When neutral H(i) in Cu6ZnGa (P-6m2) (supercell of 24 atoms) is calculated with mBEEF, the density of states within about 0.4 eV of the Fermi level is 0.272 states/eV per atom.

We ran hybrid DFT (HSE06) on a neutral Sn vacancy in SrNiSnGe2 (I4mm) (25-atom cell) and found that its density of states within about 0.4 eV of the Fermi level is 0.313 states/eV per atom.